{"formula": "RbNiSe2H", "sg": "Pnma, orthorhombic", "xc": "HSE06 hybrid DFT", "computed minimum direct energy gap [eV]": 2.11}
{"formula": "HBr3", "sg": "P21, monoclinic", "xc": "HSE06 hybrid DFT", "computed minimum direct energy gap [eV]": 3.36}